DFT results

1. CrZrTaC$_3$ in Imm2, $\mathrm{N_{C}}$ (site 1 of 3), 1/15 substitution: DFT (PBEsol) (remark: doubtful: the result may have an error that comes from the set-up or the analysis) maximum site-projected spin moment 1.822 Bohr magnetons
2. potassium magnesium chloride (KMgCl$_3$) in P4/mbm, $\mathrm{Vac_{Cl}}^{0}$ (2-fold site), 40-atom simulation cell: DFT-LDA (remark: doubtful: a missing or small moment may come from starting with too little spin, or none) net spin magnetic moment per cell 0.000 Bohr magnetons, maximum site-projected spin moment 0.000 Bohr magnetons
3. Cd$_2$ZnSe$_3$, (110)-cut slab, ~8 Å thick ({21-30} of the parent hexagonal lattice): HSE06 hybrid DFT E$_{vac}$ − E$_{CBM}$ 3.76 eV
4. Ti$_5$N in C2/c: r2SCAN meta-GGA formation energy per atom -0.72 eV per atom
5. LuScFe$_4$C$_4$ in F222: r2SCAN meta-GGA crystallographic density D$_x$ 7.759 g/cm³, nearest-neighbor distance averaged over all atoms 1.973 angstrom, unit cell dimension a 5.967 angstrom, lattice parameter b 8.137 angstrom, c-axis length 8.662 angstrom, average distance from Fe to its 4 nearest neighbors 1.909 angstrom
6. Nb3VRh4In2 in Amm2: HSE06 hybrid DFT (remark: doubtful: the average over energy may be far from the value at the Fermi level itself, and can even change the other way) density of states within about 0.4 eV of the Fermi energy 0.454 states/eV per atom
7. MgHg2Zn3Te6 in P3m1, Al substituting for Hg (site 2 of 2), 1 in 8: SCAN+rVV10 calculated largest energy gap near the Fermi level 0.321 eV, calculated energy gap between occupied and unoccupied states 0.000 eV
8. Ag$_2$TcI$_6$ in R$\bar{3}$: rVV10 bulk modulus B$_0$ 27 GPa
9. SrScPt$_2$Zn in I$\bar{4}$m2, $\mathrm{O_{i}}^{0}$, 25-atom simulation cell: optB88-vdW density of states within about 0.4 eV of the Fermi energy 0.474 states/eV per atom
10. Ca$_2$RhAgN in P4/mmm: r²SCAN+SOC density of states within about 0.4 eV of the Fermi energy 0.368 states/eV per atom
11. LaAuGe in P$\bar{6}$m2: vdW-DF-cx density of states within about 0.4 eV of the Fermi energy 0.665 states/eV per atom
12. Ca2ZnNSb in P4/mmm, neutral Zn vacancy, 30-atom cell: r2SCAN meta-GGA avg. 1NN radial relaxation around the defect (+ outward, − inward) 0.335 angstrom, maximum change in position of a host atom 0.335 angstrom
13. Y$_3$Cu$_2$Ga$_7$ in R$\bar{3}$m, $\mathrm{B_{i}}^{0}$, 48-atom simulation cell: DFT-LDA density of states within about 0.4 eV of the Fermi energy 0.338 states/eV per atom
14. ZrRuFeSn in F$\bar{4}$3m: HISS calculated largest energy gap near the Fermi level 1.795 eV, calculated energy gap between occupied and unoccupied states 1.795 eV
15. Co3In7 in Im-3m, neutral In vacancy (7-fold site), 40-atom cell: PBEsol+DMFT long-time d-shell moment in the paramagnet (maximum over sites) 0.975 Bohr magnetons, max. d-shell μ$_{inst}$ 1.582 Bohr magnetons
16. La$_3$NiInSbS$_6$ in P1, pair in the close arrangement: HSE06 hybrid DFT (remark: not the ground state; doubtful: it includes the strain energy of another functional's geometry) defect pairing energy (negative when pairing is favourable) -2.721 eV
17. Ti2Nb3Ge3 in P63/mcm: HISS density of states within about 0.4 eV of the Fermi energy 0.620 states/eV per atom
18. HfIrGe in P6$_3$mc: HISS density of states within about 0.4 eV of the Fermi energy 0.406 states/eV per atom
19. MgMnPt$_2$ in P4/mmm, $\mathrm{Zn_{Mn}}$, 1/8 substitution: PBEsol+DMFT (remark: not the ground state) long-time d-shell moment in the paramagnet (maximum over sites) 3.923 Bohr magnetons, max. d-shell μ$_{inst}$ 4.020 Bohr magnetons
20. NbS$_2$SeSnTe in Cm: HSE03 calculated band gap 0.00 eV
21. HfNi$_2$Si$_2$ in P4/nmm, (100) slab, 3.7 Å thin film: r2SCAN meta-GGA (remark: doubtful) density of states within about 0.2 eV of the Fermi energy 0.622 states/eV per atom
22. AgAuGa$_2$Se$_4$ in I$\bar{4}$: DFT (PBEsol) unit cell dimension a 5.882 angstrom, c-axis length 11.20 angstrom
23. ScRhAs in P$\bar{6}$2m, (10$\bar{1}$0) slab, 22.7 Å thin film: HSE06 hybrid DFT vacuum work function 3.54 eV
24. Ra$_2$SrPtO$_6$ in Fm$\bar{3}$m, (110) slab, 6.1 Å thin film: r2SCAN meta-GGA vacuum work function 3.99 eV
25. V$_4$PdS$_8$ in I$\bar{4}$m2, $\mathrm{Va_{S}}^{0}$ (3-fold site), 26-atom simulation cell: r2SCAN meta-GGA (remark: doubtful: the cell, or its vacuum, may be too small for this result) avg. 1NN radial relaxation around the defect (+ outward, − inward) 0.582 angstrom, maximum change in position of a host atom 0.699 angstrom
26. Hf$_4$Ta$_3$C$_7$ in C2/m: r2SCAN meta-GGA crystallographic density D$_x$ 13.47 g/cm³, nearest-neighbor distance averaged over all atoms 2.258 angstrom, unit cell dimension a 10.70 angstrom, lattice parameter b 3.217 angstrom, c-axis length 9.656 angstrom, conventional unit cell angle β 95.80 °
27. Y$_2$Cr$_2$CSi$_2$ in C2/m, $\mathrm{Ge_{Si}}$, 1/8 substitution: r2SCAN meta-GGA unit cell dimension a 10.55 angstrom, lattice parameter b 3.727 angstrom, c-axis length 6.981 angstrom, mean distance between the dopant and its 4 nearest neighbours 2.496 angstrom, ΔV/V (per-atom volumes) 0.425 %
28. MgMnSi in P4/nmm, (100) surface, 9.5 Å film: HSE06 hybrid DFT calculated band gap 0.00 eV
29. Ru$_3$RhAl$_4$ in I4/mmm, (100) slab, 6.3 Å thin film: r²SCAN+D3(BJ) surface formation energy 2.84 J m-2
30. Pt$_8$Au in I4/mmm, $\mathrm{Vac_{Pt}}^{0}$ (next to 1 Au and 11 Pt), 27-atom simulation cell: DFT (PBEsol) density of states within about 0.4 eV of the Fermi energy 1.428 states/eV per atom
31. Sc$_2$Se$_2$Te in Immm, (100) slab, 5.9 Å thin film: HSE06 hybrid DFT surface formation energy 0.95 J m-2
32. Sn$_5$Ge$_7$ in P3, $\mathrm{Bi_{Sn}}$ (next to 1 Ge and 3 Sn), 1/15 substitution: DFT (PBEsol) substitution energy E$_{sub}$ 0.54 eV